DFT results

According to r2SCAN with spin–orbit coupling, holes in Cu2HgSnTe2S2 (space group #42) (remark: The undoped crystal's own electrons and holes change the coefficient by 10 μV/K or more up to 10²⁰ per cm³ at 300 K, up to 10²⁰ at 600 K and up to 10²¹ at 900 K, and the second set's often at heavier doping and lower temperature too. Those values, of which some even have their sign reversed, hang on the overlap, and on giving electrons and holes the same relaxation time. r2SCAN can close a real gap. HSE06 gives these bands a gap of 0.23 eV) has a Seebeck coefficient at 600 K (doping 1e+18 per cm³) of -3 μV/K, a Seebeck coefficient at 600 K (doping 1e+19 per cm³) of 4 μV/K, a Seebeck coefficient at 600 K (doping 1e+20 per cm³) of 58 μV/K and a Seebeck coefficient at 600 K (doping 1e+21 per cm³) of 100 μV/K.
According to HSE06 with spin–orbit coupling, holes in Sr2CaMoO6 (space group #59) has a Seebeck coefficient at 900 K (doping 1e+18 per cm³) of 802 μV/K, a Seebeck coefficient at 900 K (doping 1e+19 per cm³) of 604 μV/K, a Seebeck coefficient at 900 K (doping 1e+20 per cm³) of 406 μV/K and a Seebeck coefficient at 900 K (doping 1e+21 per cm³) of 217 μV/K.